Computed values

We ran HSE06 ΔSCF on r2SCAN+rVV10 geometries on an N atom (bonded to 2 C and Zr, and to Hf of the surface; one of 2 alike) of intact adsorbed Zr(NMe2)4 on fluorinated monoclinic HfO₂(1̄11) surface (18.3 F/nm²) (coverage 0.76 × 10¹⁴ cm⁻²) (remark: not checked against measurements; the surface is metastable, as it has a lower form; a bond of the surface opens) and found that its core-level N 1s binding-energy shift (relative to N bonded to 2 C and Zr in gaseous Zr(NMe2)4) is 2.17 eV.
When B on Ga's site next to Sn on Ga's site in wurtzite GaN in P63mc (charge +1, atom: N with 1 B at 1.69 Å, 2 Ga at 2.02 to 2.03 Å and 1 Sn at 2.08 Å, 1.7 Å from the defect) is calculated with HSE06 ΔSCF on r2SCAN geometries (remark: such values missed their lab check), the core-level N 1s binding-energy shift (relative to the perfect crystal) is 0.93 eV.